Simulation summary

With rev-vdW-DF2//r2SCAN+rVV10, we obtain for the reaction [C4H3N]H* + HfCp(NMe2)3 → [C4H3N]Hf(C5H5)(NMe2)2* + HNMe2 (HfCp(NMe2)3 = (cyclopentadienyl)tris(dimethylamido)hafnium) at a full inhibitor layer of pyrrole (bound by pyrrole → C4H4N* + ½ H2; 4.7 per nm²), less one molecule per cell, on W(110) (clean surface) (simulation cell cross-section 1.48 nm²) (remark: not checked against measurements) a reaction energy from the separated reactants to the adsorbed products of -0.40 eV and a ΔE, separated reactants → separated products of -0.18 eV.
With rev-vdW-DF2, we obtain for the reaction MoH(Cp)* → Mo(Cp)* + H* on Mo(110) (remark: this method puts whole depositions too far uphill) a reaction energy at infinite separation of the adsorbed species of 0.06 eV.
With rev-vdW-DF2, we obtain for dissociation of adsorbed Al(C₂H₅)I₂ into Al(C₂H₅)I* and I* on Al-terminated θ-CuAl₂(001) (remark: this method puts whole depositions too far uphill) a reaction energy at infinite separation of the adsorbed species of 0.07 eV.
With rev-vdW-DF2//r2SCAN+rVV10, we obtain for the reaction BuNH2 → C4H10N* + H* (by N-H scission, opening one of the surface's Si-O bonds; BuNH2 = butylamine) on methylated amorphous SiO₂ with 2.8 Si-CH₃/nm² and 1.4 OH/nm² (model of SiOCH) (simulation cell cross-section 1.45 nm²) (remark: not checked against measurements; one patch of a glass that a learned potential made; the slab may have a lower form) a reaction energy from the separated reactants to the adsorbed products of -0.50 eV.
Calculations on the surface dissociation step CH₃C(CH₂)CH₂* + * → CH₃C(CH)CH₂* + H* on Al/Ni-terminated NiAl(110) with RPBE//rev-vdW-DF2 (remark: not checked against measurements) yield a reaction energy at infinite separation of the adsorbed species of 0.44 eV.
With HSE06-D3(BJ)//r2SCAN+rVV10, we obtain for the reaction O-H* + Ru(EtCp)2 → O-Ru(EtCp)* + EtCpH (Ru(EtCp)2 = bis(ethylcyclopentadienyl)ruthenium) on β-Si₃N₄(0001) surface with OH and NH densities of 6.0 and 6.0 nm⁻², respectively (simulation cell cross-section 1.50 nm²) (remark: not checked against measurements; the slab has a lower form) a reaction energy from the separated reactants to the adsorbed products of 0.81 eV, a ΔE, separated reactants → separated products of 2.03 eV, a net reaction energy with reactants and products at infinite separation and the surface annealed of 1.89 eV and an energy required to desorb the gaseous product of 1.22 eV.
Calculations on the reaction CH3* → CH2* + H* (decomposition of an adsorbed fragment; the group's H moves to a surface Si atom that is two bonds from its site) at two neighbouring atoms of a step's edge (Si-CH3 and bare Si) on bilayer-stepped 4H-SiC(0001̄), otherwise H-saturated (periodic surface cell, 2.62 nm²) with HSE06-D3(BJ)//r2SCAN+rVV10 (remark: not checked against measurements) yield an E_rxn of 0.50 eV.
Calculations on the reaction SiCl4* → SiCl3* + Cl* on Si-terminated hexagonal MoSi2(10-11) with RPBE//rev-vdW-DF2 (remark: not checked against measurements) yield a reaction energy at infinite separation of the adsorbed species of -0.29 eV.
With optB88-vdW//rev-vdW-DF2, we obtain for the reaction CH3C(CH3)O* + O* → CH3C(CH2)O* + OH* on Cu(111) (remark: not checked against measurements) a reaction energy at infinite separation of the adsorbed species of -0.22 eV.
Calculations on Rh(PF₃)₂* → Rh(PF₃)* + PF₃* on Rh(111) with r2SCAN+rVV10//rev-vdW-DF2 (remark: this method puts whole depositions too far uphill; the slab's lower magnetic state isn't used) yield a reaction energy at infinite separation of the adsorbed species of -0.13 eV.
With rev-vdW-DF2, we obtain for the reaction CH3C(CH2)C(CH3)CH2O* → dmbd* + O* on Ru(10-15) (dmbd: 2,3-dimethylbutadiene) (remark: not checked against measurements) a reaction energy at infinite separation of the adsorbed species of -1.27 eV.
Calculations on the reaction ZrI2* + H* → ZrI* + HI* on Si-terminated ZrSi2(021) (axes c < a < b) with RPBE//rev-vdW-DF2 (remark: this method puts whole depositions too far uphill) yield a reaction energy at infinite separation of the adsorbed species of 1.73 eV.